We ran rev-vdW-DF2 on an adlayer of atomic H on Ru/Si-terminated CsCl-type RuSi(110) (0.97 nm² cell) (remark: not checked against measurements) and found that its mean formation energy per adsorbate at 1.0 per nm², against H₂(g) is -0.22 eV, its mean formation energy per adsorbate at 4.1 per nm², against H₂(g) is -0.29 eV, its mean formation energy per adsorbate at 6.2 per nm², against H₂(g) is -0.21 eV, its mean formation energy per adsorbate at 8.2 per nm², against H₂(g) is -0.19 eV, its mean formation energy per adsorbate at 10.3 per nm², against H₂(g) is -0.19 eV and its mean formation energy per adsorbate at 12.3 per nm², against H₂(g) is -0.17 eV.
We ran optB88-vdW//r²SCAN+rVV10 on the reaction HfCpCl3 → Hf(C5H5)Cl2* + Cl* (HfCpCl3 = trichloro(cyclopentadienyl)hafnium) at a full inhibitor layer of bis(dimethylamino)dimethylsilane (bound by SiMe2(NMe2)2 → SiC4H12N* + C2H6N*; 1.3 per nm²), less one molecule per cell, on bare W(110) (1.48 nm² cell) (remark: not checked against measurements) and found that its adsorbed-product state energy with respect to the isolated reactants is -2.41 eV.
When an In atom (with a share of the trapped electrons; neighbours O at 2.09, 2.25, 2.35, 2.40, 2.42 and 2.46 Å; nearest metal In at 2.90 Å; 6.41 Å from the defect) at interstitial H (charge -1; as a hydroxyl; nearest metals Ga at 2.3 Å, In at 2.6 Å, Ga at 2.7 Å, In at 3.0 Å and Ga at 3.5 Å) in amorphous In-Ga oxide (In:Ga = 2:1) is calculated with r²SCAN ΔSCF (remark: not checked against measurements; a learned potential made the glass; it may ionize in a larger cell; metals trap two of the electrons, and in HSE06 such forms are almost never as stable as charge +1; includes a lasting rearrangement of the glass; without the cell's charged background, about 0.2 eV higher per unit of positive charge), the In 3d XPS binding energy shift vs. the mean over In atoms in the defect-free film is -0.58 eV.
When TiCl₄ on the clean rutile SnO₂(110) surface (coverage 0.78 per nm², reacted: split into TiCl3 (on O and Sn) and Cl (on Sn), 1 Ti-Cl bond opened) is calculated with RPBE-D3//r²SCAN+rVV10 (remark: not checked against measurements; depends on the slab's thickness; other products may be lower), the reactive chemisorption energy, gas-phase reference (negative = exothermic) is -2.79 eV.
We ran detailed balance with unit sticking on optB88-vdW//rev-vdW-DF2 on Ir(Me-amd)(CO)2 adsorbed on Ir(111) (Me-amd: N,N'-dimethylacetamidinate) (remark: the same calculation in rev-vdW-DF2 missed its lab check on binding energies) and found that its base-10 logarithm of the desorption rate constant in s⁻¹ at 200 °C is -16.3, its base-10 logarithm of the desorption rate constant in s⁻¹ at 300 °C is -10.2 and its base-10 logarithm of the desorption rate constant in s⁻¹ at 400 °C is -6.0.
We ran B2GP-PLYP-D3(BJ)//ωB97X-D3(BJ) on dissociative electron capture by PtO to give Pt + O⁻ in the gas phase (remark: not checked against measurements; includes a large, rough spin-orbit shift; a ground state's spin is unsure) and found that its thermochemical threshold at 0 K is 2.70 eV.
When an O atom (bonded to 3 Ga at 1.87 to 1.93 Å) (the higher in coupling of 2 such) in non-crystalline Ga₂O₃ (defect-free, quenched sample 1) is calculated with r2SCAN meta-GGA (remark: such values missed their lab check; a learned potential made the glass), the ¹⁷O quadrupole coupling constant (C_Q) is 6.70 MHz and the η (EFG) is 0.15.
We ran rev-vdW-DF2 on the reaction SiH2* → SiH* + H* on Si-terminated Mo5Si3(110) and found that its length of the breaking Si-H bond in the transition state is 1.88 Å, its ν‡ (magnitude of the imaginary frequency, fixed slab) is 242 cm-1, its transition-state net Bader charge of the adsorbate is -0.22 e and its change in forward activation energy on including zero-point energy is -0.06 eV.
When the gas-phase adduct of RhF₆ with HI preceding protonolysis to RhF₅I and HF (quartet) is calculated with PW6B95-D3(BJ)//ωB97X-D3(BJ) (remark: not checked against measurements), the H_rel (298 K, separated reactants as zero) is -111.3 kJ/mol.
We ran LC-ωPBE-D3(BJ)/SMD//B3LYP-D4 on H₃PO₄-assisted hydrolysis of the Si–O bond in the SiO₂ cluster model Si(OSiH₃)₂(OCH₃)-OSiH₃ in aqueous solution (3 further explicit waters, etchant at 1 mol/L, associative path) (remark: this method missed its lab check) and found that its overall free-energy barrier ΔG‡ (25 °C, largest climb from the reactants or any earlier minimum) is 99.0 kJ/mol and its log10 of the pseudo-first-order Eyring rate constant per bond in s⁻¹ at 25 °C and 1 mol/L etchant is -4.6.
We ran DD-RSH-CAM on interstitial C in tetragonal BaTiO3 (P4mm) (remark: the perfect host is probably unstable at 0 K; a lower state may be missing; this method missed its lab check) and found that its (2+/4+) thermodynamic transition level above the valence band edge is 3.52 eV, its (2+/4+) thermodynamic transition level below the conduction band edge is 0.84 eV, its (1−/2+) thermodynamic transition level above the valence band edge is 3.52 eV and its (1−/2+) thermodynamic transition level below the conduction band edge is 0.83 eV.
When the splitting of adsorbed SiH₄ into adsorbed SiH₃ and one hydrogen adatom on Si-terminated CoSi₂(111) with silicon predeposited at an areal density of 16.1 atoms/nm² (1.12 nm² cell) is calculated with harmonic transition-state theory on RPBE//rev-vdW-DF2, the log10 of the reverse rate constant in s⁻¹ at 300 °C, per site at unit coverages is -0.2 and the reactive sticking coefficient at 300 °C (log10) is -9.3.
We ran DFT (PBEsol) on rutile TiO2 with 1 Al for Ti and 1 interstitial H in 8 formula units (lowest arrangement found, (001) film at -2% biaxial strain, space group P1, the ideal rutile cell's axes a ≤ b, single domain at 0 K and fixed strain) (remark: the same calculation in r2SCAN+rVV10 missed its lab check; undoped rutile TiO2 comes out much too soft) and found that its out-of-plane dielectric constant between fields of ±1 MV/cm is 129, its induced out-of-plane polarisation at a field of 1 MV/cm, in the stiffer sense is 11.29 μC/cm² and its stored energy density at an out-of-plane field of 1 MV/cm in the stiffer direction is 5.43 J/cm³.
We ran r²SCAN + defect scattering theory on off-center O on Al's site in Al₃Ir (#194) (the 2b Al site) (remark: not checked against measurements; the lattice has imaginary phonons in one or more functionals) and found that its isotropic average of the dilute-limit defect resistivity per at.% is 82.5 μΩ cm per at.%, its dilute-limit defect resistivity per at.% for current along a is 93.0 μΩ cm per at.% and its Δρ_0,c per at.% in the dilute limit is 61.5 μΩ cm per at.%.
We ran ωB97M-V/C-PCM//B3LYP-D4 on HF attack on an Al(OH)₂(H₂O)-SbH₂ cluster representing AlSb with Al–Sb bond rupture in aqueous medium (3 further explicit waters, etchant at 1 mol/L, a path on which the metal first binds the new group) (remark: this method missed its lab check; includes the metal's uptake of water; the metal may hold too few waters) and found that its ΔG_PC relative to isolated reactants (T = 25 °C) is -108.9 kJ/mol.
When the gas-phase oxidative addition IrCp(CO) + CH3OH → IrH(CH3O)Cp(CO) is calculated with ωB97X-D3(BJ), the singlet TS entropy relative to isolated reactants (T = 298 K, p = 1 bar) is -184.2 J/(mol K) and the ΔE_ZPE (singlet TS minus separated reactants) is -4.2 kJ/mol.
We ran r2SCAN meta-GGA on Al₂O₃ (#167) (corundum-type structure, in compression along [0001], other stresses relaxed) (remark: past the first instability in r2SCAN) and found that its minimum Christoffel stiffness over all directions and polarizations (24% strain in compression) is -73.6 GPa, its minimum Christoffel stiffness over all directions and polarizations (26% strain in compression) is -2265 GPa and its minimum Christoffel stiffness over all directions and polarizations (30% strain in compression) is -132.4 GPa.
We ran r²SCAN+rVV10 on free-standing defect-free h-BN monolayer with one Rh adatom, at 4% biaxial tensile strain (where it lands, in a periodic sheet of 72 atoms) and found that its E_HOMO − E_vac (atom side) is -4.37 eV and its lowest unoccupied eigenvalue aligned to the electrostatic vacuum potential on the atom's side is -3.20 eV.
We ran harmonic transition-state theory on r²SCAN+rVV10//rev-vdW-DF2 on Al(CH₃)₂Br* → Al(CH₃)Br* + CH₃* on Al/Sc-terminated Al₃Sc(111) (remark: the same calculation in rev-vdW-DF2 missed its lab check on barriers) and found that its lg(k_fwd/s⁻¹) at 200 °C is 8.3, its lg(k_fwd/s⁻¹) at 300 °C is 9.0, its lg(k_fwd/s⁻¹) at 400 °C is 9.4, its log10 of the reverse rate constant in s⁻¹ at 300 °C, per site at unit coverages is 7.2 and its reactive sticking coefficient at 300 °C (log10) is 0.0.
We ran PBEsol on r²SCAN geometries on Mn on Al's site at the intrinsic stacking fault on (111) in Al (Fm-3m) (remark: not checked against measurements; the reference site may not be converged; this method finds another magnetic state) and found that its segregation energy at the site closest to the fault plane (negative = bound) is 0.067 eV and its segregation energy at the lowest-energy site near the fault (negative = bound) is -0.038 eV.
We ran r²SCAN ΔSCF on the F-N pair (F_{S}–N_{S}) in 2H-MoS₂ (2H polytype, at the measured lattice, charge 0, atom: N with 3 Mo at 1.97 to 1.98 Å and 1 F at 2.41 Å, part of the defect) (remark: such values missed their lab check) and found that its N 1s core-level shift with respect to N_S in the -1 charge state is 0.74 eV, its initial-state contribution to the N 1s core-level shift relative to substitutional N on the S site in charge state -1 is 0.67 eV and its final-state component of the N 1s CLS (vs. N_S with q = -1) is 0.07 eV.
We ran r²SCAN ΔSCF on an O atom (neighbours Zn at 1.96 Å (which has 4 O), In at 2.17 Å (6 O), In at 2.26 Å (6 O), In at 2.28 Å (6 O)) in amorphous In-Ga-Zn oxide (In:Ga:Zn = 5:1:3) (defect-free, quenched sample 1) (remark: not checked against measurements; a learned potential made the glass) and found that its O 1s XPS binding energy shift vs. the mean over O atoms in the defect-free film is -0.03 eV.
When gaseous Re(OH)2 (name: dihydroxorhenium) is calculated with ωB97M-V//ωB97X-D3(BJ), the Re 6s AO contribution to the excess-electron MO (optimized anion) is 66 %, the Re 5d AO contribution to the excess-electron MO (optimized anion) is 28 %, the excess-electron orbital weight outside the occupied free-atom shells (relaxed anion) is 4 % and the RMS radius of the excess-electron orbital in the relaxed anion is 2.0 Å.
We ran DFT-LDA on wurtzite ZnO doped with 16.7% Mg on the cation sites ((0001) film at 0% biaxial strain, one quasi-random Zn40Mg8O48 cell, single domain) (remark: not checked against measurements) and found that its piezoelectric coefficient e33 is 1.37 C m⁻², its piezoelectric coefficient e31 is -0.68 C m⁻², its piezoelectric coefficient e15 is -0.52 C m⁻² and its e31,eff of a substrate-clamped thin film is -1.41 C m⁻².
We ran ωB97M-V//PBE0-D3(BJ) on the gas-phase reaction AlH(CH3)2 → Al(CH3) + CH4 (remark: this method missed its lab check on main-group barriers) and found that its transition-state enthalpy relative to reactants at 298 K, one step is 313.5 kJ/mol.
When the first transition state in the aqueous cleavage of the Si-As bond of Si(OH)3-AsH2 (a cluster model of arsenic-doped silicon) by F⁻ (3 further explicit waters, etchant at 1 mol/L, associative path; at this point: Si-F forms) is calculated with ωB97M-V/SMD//B3LYP-D4, the Wiberg bond index (WBI) for the Si-As bond to the departing group is 0.86, the IAO charge on the central Si atom is 1.61 e, the leaving As atom charge (IAO) is -0.17 e and the WBI of the forming Si–F bond is 0.21.
When the reaction RuO4 → RuO4* (in which the surface's Si-N bond parts) at a full inhibitor layer of 1,2,4-triazole (bound by triazole + NH2* → C2H2N3* + NH3; 3.4 per nm²), less one molecule per cell, on amorphous Si₃N₄ with 4.3 NH₂ and 4.3 NH per 100 Å² of surface (1.16 nm² cell, gas at 10 Pa) is calculated with transition-state theory on r²SCAN+rVV10 (remark: not checked against measurements; from a constrained structure, not a true saddle; its edge-sharing tetrahedra may be unusually reactive; one patch of a glass that a learned potential made; the final products' energy is unknown; the slab has a lower form; with estimated vibrations), the log10 of the net rate per site in s⁻¹ at 150 °C, ignoring competing reactions is -32.3, the log10 of the net rate per site in s⁻¹ at 250 °C, ignoring competing reactions is -26.0 and the log10 of the net rate per site in s⁻¹ at 350 °C, ignoring competing reactions is -21.7.
We ran rev-vdW-DF2 on cyclo-C(CH₃)N(CH₃)SiN(CH₃)_ads at the Co(0001) surface and found that its Bader charge on the adsorbate (net) is -0.18 e, its Δφ on adsorption at 0.85 nm² per adsorbate is -1.37 eV and its largest harmonic frequency of the adsorbed species is 3032 cm-1.
When an O atom (bonded to 2 In and 1 Zn; 3.83 Å from the defect) at interstitial H (charge -1; as H on metal; nearest metals Zn at 1.7 Å, Zn at 1.7 Å, In at 2.7 Å, In at 3.2 Å and Zn at 3.4 Å) in amorphous oxide with a metal composition of In:Ga:Zn = 2:1:2 is calculated with HSE06 on r²SCAN geometries (remark: such values missed their lab check; a learned potential made the glass; usually not the lowest form at this charge; the sign means little, as η is near 1), the ¹⁷O quadrupole coupling constant (C_Q) is -4.13 MHz.
We ran r²SCAN+rVV10 on the reaction Si-N + HF → Si-F + H-N of one molecule with one Si-N bond in amorphous SiOCN with 11% H (modelled as Si40O40N18C10H14) (at one 1.72 Å bond picked as typical, with the attacked Si bonded to 2 O and 2 N, and the leaving N to 3 Si at angles of 122° and 127° to the bond, with the molecule beside it, before it reacts) (remark: the glass is a bond-switching model) and found that its atoms-in-molecules (AIM) charge on the Si undergoing attack is 3.18 e, its leaving N Bader charge is -2.30 e, its net Bader charge on the reacting molecule's F is -0.80 e and its Bader charge q(H) of the transferred atom is 0.76 e.
We ran PBEsol on HSE06 geometries on the P-vacancy pair (P_{Si}–Va_{Si}) in α-quartz SiO₂ (charge 0, spin 1/2, about C1 symmetry, nucleus: P with 4 O at 1.45 to 1.58 Å, part of the defect, 3.87 Å from the atom with the most spin) (remark: the isotropic part lacks core polarization; in a test radical the isotropic part was over 25% off the all-electron value) and found that its A_iso(³¹P) is -0.21 MHz and its axial hyperfine parameter b of phosphorus-31 (with A∥ = a + 2b) is 0.52 MHz.
When Ta vacancy in amorphous TaN (mean over sites) is calculated with r2SCAN meta-GGA (remark: not checked against measurements; a learned potential made the glass; sites were chosen for an easy hop of the host's atom), the vacancy formation energy with μ_Ta = E_bulk(Ta) is 1.95 eV.